DFT results

NbWMo$_{2}$ [Cmmm, no. 65], (010) surface, 4.5 Å film by PBEsol -> E$_{vac}$ − E$_{F}$ 4.57 eV
Nb$_{2}$C [P$\bar{3}$m1, no. 164], (11$\bar{2}$0) surface, 7.8 Å film by PBE -> E$_{vac}$ − E$_{F}$ 3.40 eV
MgHg$_{2}$, thin (001)-oriented layer, about 14 Å thick (on the ordered crystal's own axes), with Ag for the outermost Hg by PBEsol -> E$_{vac}$ − E$_{F}$ 4.15 eV
TiCu$_{2}$Al [P4mm, no. 99], (110) surface, 10.3 Å film by r2SCAN -> E$_{vac}$ − E$_{F}$ 4.28 eV
HfZrNbN$_{3}$ [P3m1, no. 156], (11$\bar{2}$0) surface, 4.8 Å film by PBEsol -> E$_{vac}$ − E$_{F}$ 3.58 eV
Ba$_{2}$IrO$_{4}$ [I4/mmm, no. 139], (001) surface, 6.5 Å film by LDA -> E$_{vac}$ − E$_{F}$ 2.37 eV
Pt2Mo-type VNi$_{2}$, (110) surface, 10.3 Å film by PBE -> E$_{vac}$ − E$_{F}$ 4.85 eV
FeSi-type RhSn, (001) surface, 10.3 Å film by optB88-vdW -> E$_{vac}$ − E$_{F}$ 4.64 eV